Calculated properties

MACE-MPA-0 (machine-learned potential) run on BaMn2Sn2 [I4/mmm] finished: lowest q = 0 optical phonon frequency ν_opt (minus sign if imaginary) = 31.13 cm-1
r²SCAN run on AsP6Sb [R3] (remark: without LO-TO splitting) finished: highest phonon wavenumber at q = 0 (without LO–TO splitting) = 415 cm-1